{"formula": "GaV2C MAX phase", "case": "Ta-on-vanadium substitution (Ta(V)), x_Ta = 6.25%", "xc": "r2SCAN", "unit-cell parameter a [angstrom]": 2.932, "lattice parameter c [angstrom]": 12.83, "mean dopant-site bond length (CN = 3) [angstrom]": 2.116, "volume change per atom [%]": 1.355}
{"formula": "Ag2MgTeSe4(110) surface", "sg": "Imma", "case": "slab thickness = 8.3 Å", "xc": "r2SCAN", "remark": "doubtful: it includes the strain energy of another functional's geometry", "surface energy σ [J/m^2]": 0.29}
{"formula": "SnTaSe2", "sg": "P-6m2", "xc": "MACE-MPA-0 (machine-learned potential)", "bulk modulus [GPa]": 59}
{"formula": "LaYO3", "sg": "P6/mmm", "xc": "HSE06", "theoretical largest energy gap near the Fermi level [eV]": 3.151, "theoretical energy separation between the highest filled and lowest empty states [eV]": 3.151}
{"formula": "Pt2LaMg2(100) surface", "sg": "I4/mmm", "case": "slab thickness = 10.2 Å", "xc": "r2SCAN+SOC", "work function φ [eV]": 3.50}
{"formula": "ZrTiTe4", "sg": "P2/m", "case": "Sb substituting for Zr, 1 in 4", "xc": "HSE06", "remark": "doubtful: it includes the strain energy of another functional's geometry", "substitution energy E_sub [eV]": 3.25}
{"formula": "In2Ba3P4", "sg": "C2/c", "case": "Si-on-P substitution (Si(P)) (site 1 of 2), 1 of 16 replaced", "xc": "HSE06", "theoretical largest energy gap near the Fermi level [eV]": 0.845, "theoretical energy separation between the highest filled and lowest empty states [eV]": 0.704, "cell spin magnetic moment [Bohr magnetons]": 1, "largest local magnetic moment (spin contribution) [Bohr magnetons]": 0.351}
{"formula": "CoRh2IrO8", "sg": "Cmmm", "case": "neutral vacant Rh site (Va(Rh)), 24-atom supercell", "xc": "PBEsol+DMFT", "highest long-lived on-site d-electron moment in the paramagnetic (PM) phase [Bohr magnetons]": 0.797, "max. d-shell μ_inst [Bohr magnetons]": 1.661}
{"formula": "Nb4GeC2Sb", "sg": "P-6m2", "case": "neutral Sb interstitial, 32-atom cell", "xc": "HSE03", "average DOS within approximately ±0.4 eV of the Fermi level [states/eV per atom]": 0.406}
{"formula": "Sn7Rh5", "sg": "I4mm", "case": "neutral vacant Rh site (Va(Rh)) (10-fold site), 36-atom supercell", "xc": "rev-vdW-DF2", "average DOS within approximately ±0.4 eV of the Fermi level [states/eV per atom]": 0.439}
{"formula": "Ni4ZrP2(001) surface", "sg": "P4_2/mnm", "case": "slab thickness = 8.9 Å", "xc": "PBEsol", "average DOS within approximately ±0.2 eV of the Fermi level [states/eV per atom]": 0.765}
{"formula": "KCNSe", "sg": "P2_1/c", "case": "Na-on-K substitution (Na(K)), 1 of 8 replaced", "xc": "HSE06", "substitution energy E_sub [eV]": 0.39}